Simulation summary

P–SH bond cleavage in gas-phase P(SH) was studied in ωB97M-V//ωB97X-D3(BJ) (remark: not checked against measurements; a ground state's spin is unsure), where its dissociation energy at 0 K equals 2.79 eV.
the reaction MoH2Cp2(g) + 4 CH3OH(g) → Mo(s) + 5 C2H4(g) + 4 HCHO(g) was studied in RPBE//rev-vdW-DF2 (remark: this method missed its lab check, putting depositions too far uphill), where its electronic energy change of the reaction, ΔE equals 3.33 eV, its ΔG_rxn (200 °C, each gas at 1 bar) equals -0.30 eV, its ΔG_rxn (300 °C, each gas at 1 bar) equals -0.96 eV and its ΔG_rxn (400 °C, each gas at 1 bar) equals -1.62 eV.